At the r2SCAN level, an In atom (bonded to 6 O at 2.07 to 2.49 Å) in amorphous indium gallium zinc oxide with an atomic ratio of In:Ga:Zn = 4:1:1 (pristine, quenched model 4) (remark: such values missed their lab check, which had only other elements; a learned potential made the glass) shows an indium-115 quadrupolar coupling C_Q of 219 MHz and a quadrupolar asymmetry parameter ηQ of 0.83.
At the LAK on r2SCAN geometries level, an In atom (bonded to 5 O; 3.91 Å from the defect) at an O vacancy (charge 0; the missing O was bonded to 4 In; nearest metals In at 1.9 Å, In at 2.1 Å, In at 2.2 Å, In at 2.4 Å and Zn at 3.5 Å) in a-InZnO (In:Zn = 1:1) (remark: such values missed their lab check, which had only other elements; a learned potential made the glass; it may ionize in a larger cell) shows an indium-115 quadrupolar coupling C_Q of 201 MHz.
According to LAK on r2SCAN geometries, an In atom (bonded to 5 O; 3.67 Å from the defect) at an O vacancy (charge 0; the missing O was bonded to 2 In and 2 Ga; nearest metals Ga at 1.8 Å, In at 1.8 Å, Ga at 2.2 Å, In at 2.8 Å and Ga at 3.5 Å) in a-InGaO (In:Ga = 1:2) (remark: such values missed their lab check, which had only other elements; a learned potential made the glass; includes a lasting rearrangement of the glass) has an indium-115 quadrupolar coupling C_Q of 349 MHz.
According to LAK on r2SCAN geometries, an In atom (bonded to 5 O; 3.02 Å from the defect) at an O vacancy holding two H (charge +2; as one H on metal and a hydroxyl; the missing O was bonded to 4 In; nearest metals In at 2.0 Å, In at 2.2 Å, In at 2.3 Å, In at 2.5 Å and Ga at 3.5 Å) in amorphous indium gallium zinc oxide with an atomic ratio of In:Ga:Zn = 3:1:2 (remark: such values missed their lab check, which had only other elements; a learned potential made the glass; includes a lasting rearrangement of the glass; the sign means little, as η is near 1) has an indium-115 quadrupolar coupling C_Q of 133 MHz.